Simulation summary

The band of the O-H stretch of OH bonded to Si (mixed with the O-H stretch of weakly hydrogen-bonded OH bonded to Si; one mode per cell) at the reacting site after the step O-SiMe3* + AlMe3 → O-AlMe2* + SiMe4 (earlier: SiMe3(NMe2) binds at O-H and loses NMe2 as HNMe2) on low-cristobalite SiO₂(101) (single-silanol coverage: 4.9 nm⁻²) (1.6 nm² cell) was studied in rev-vdW-DF2 (remark: not checked against measurements; the product may have lower forms), where its IR band intensity per simulation cell (electric field along the surface normal) equals 70 km/mol.

A freestanding [010]-oriented nanowire, 0.49 nm in diameter, of Cu₃Al [Pmmn] (with the a axis shorter than b, 8 atoms per repeat, as Al2Cu6, 300 K, current along the wire) was studied in RPBE on rescaled r²SCAN geometries (remark: not checked against measurements; very sensitive to the Fermi level; run without spin, though it may be magnetic), where its ballistic-limit conductance (chemical potential shift Δμ = -0.2 eV) equals 2.11 G₀, its ballistic-limit conductance (chemical potential shift Δμ = -0.1 eV) equals 2.84 G₀, its ballistic-limit conductance (chemical potential shift Δμ = +0.1 eV) equals 1.30 G₀ and its ballistic-limit conductance (chemical potential shift Δμ = +0.2 eV) equals 2.57 G₀.

the reaction Al(CH3)2* + RhCl3* → Al(CH3)2Cl* + RhCl2* on Al/Rh-terminated RhAl(110) was studied in RPBE//rev-vdW-DF2 (remark: close to its periodic image, so may depend on the cell's size; no saddle, as the path falls straight to the products), where its ΔE_max of the proposed path vs. separately adsorbed reactants equals 0.24 eV.

The etch step *Sn + *OH + HBr(g) → *Sn-Br + H2O(g) (HBr turning OH into H2O) on hydroxylated rutile SnO2(110), with 4.7 terminal OH and 4.7 bridging OH per nm² (1.29 nm² cell) was studied in r²SCAN+rVV10 (remark: not checked against measurements; a higher saddle may lie on the way; a lower path may exist; sensitive to the slab's thickness; the saddle covers only a later part of the step), where its transition state energy E_TS referenced to the free reactants equals -0.05 eV.

A C atom (in C8H17Cu2N2; bonded to H, N and 2 C; one of 2 alike) of the adsorbed product of the step O-H* + [Cu(iPr-amd)]2 → O-Cu2(iPr-amd)* + HiPr-amd (iPr-amd = N,N'-diisopropylacetamidinato) on hydroxylated α-Al₂O₃ (0001) facet with bridge-bonded OH at a surface concentration of 15.3/nm² (coverage 0.73 per nm²) was studied in PBEsol ΔSCF on r²SCAN+rVV10 geometries (remark: its lab check passed, but had no case like this; the product may have lower forms), where its C 1s BE (vs. E_vac of the adsorbate-free surface, one-point calibration to experiment) equals 290.33 eV.

breaking of the In–O bond in the In₂O₃ model compound In(OH)₂(H₂O)-OIn(OH)₂(H₂O) by the HO₂⁻ ion (its O–O bond remaining unbroken) under aqueous conditions (3 further explicit waters, etchant at 1 mol/L, a path on which the metal first binds the new group) was studied in LC-ωPBE-D3(BJ)/SMD//B3LYP-D4 (remark: this method missed its lab check; includes the metal's uptake of water; the metal may hold too few waters; forms with a further bridge, which can be much lower, were left out), where its ΔG(separated reactants → reactant complex) at 25 °C equals -71.2 kJ mol⁻¹, its TS3 free energy vs. free reactants (In-O bond rupture, 25 °C) equals -33.8 kJ mol⁻¹ and its ΔG(separated reactants → product complex) at 25 °C equals -40.2 kJ mol⁻¹.

Within DFT-r2SCAN, an In atom (bonded to 5 O; 3.33 Å from the defect) at an O vacancy holding two H (charge 0; as two H on metals; the missing O was bonded to 3 In; nearest metals In at 1.9 Å, In at 2.3 Å, In at 2.4 Å, Zn at 3.2 Å and Zn at 3.3 Å) in In-Zn-O in the amorphous phase (In:Zn at. ratio 1:1) (remark: such values missed their lab check, which had only other elements; a learned potential made the glass; includes a lasting rearrangement of the glass) is found to have a QCC C_Q for In-115 of 157 MHz and an EFG asymmetry parameter η of 0.76.

Within r²SCAN with semicore states, a Zn atom (bonded to 4 O at 1.91 to 2.04 Å) in Ga-Zn-O in the amorphous phase (Ga:Zn at. ratio 1:5) (defect-free, quenched sample 5) (remark: such values missed their lab check; a learned potential made the glass; the sign means little, as η is near 1) is found to have a ⁶⁷Zn quadrupolar coupling constant C_Q of 20.6 MHz.

Within r²SCAN+rVV10 on rev-vdW-DF2 geometries, an ordered monolayer of the phosphonic acid C2H7O3P (R-PO(OH)2 → RPO3H* + ½ H2, R = ethyl) on clean Ag(111) (3.47 molecules per nm², 1 per cell) (remark: not checked against measurements) is found to have a reaction energy per molecule relative to the uncoated surface and gas-phase molecules (negative = favorable) of -1.46 eV and a work function of the surface without the monolayer of 4.56 eV.

Within rev-vdW-DF2, SiHI₂ adsorbed on Si-terminated CoSi₂(111) precovered with 3.4 (EtCp) per nm² (1.49 nm² cell) (remark: this method missed its lab check on clean surfaces; an adsorbed state may be short-lived; the layer has a lower arrangement that the search missed; the clean surface's cell may differ in width) is found to have an adsorption energy relative to that on the clean surface (positive = destabilized) of 1.01 eV.

Interstitial Ni in CuAu-ordered Ga₀.₅Al₀.₅As [P4̄m2] (an ordered alloy, with the pure elements as reservoirs) was studied in DFT-HSE06 (remark: a lower state may be missing; a hybrid suits this metal reservoir poorly; not checked against measurements), where its E_form (E_F at midgap) equals 1.20 eV, its preferred defect charge q with the electron chemical potential at mid-gap equals 0.00 e, its formation energy (charge +1, Fermi level at VBM) equals 0.51 eV and its formation energy (charge 0, Fermi level at VBM) equals 1.20 eV.

Within LAK on r²SCAN geometries, an O atom (bonded to 1 In, 1 Ga and 2 Zn at 1.86 to 2.32 Å) in a-In–Ga–Zn–O with cation ratio In:Ga:Zn = 1:1:2 (defect-free, quenched sample 7) (remark: such values missed their lab check; a learned potential made the glass) is found to have a nuclear quadrupole coupling constant C_Q of ¹⁷O of -2.01 MHz.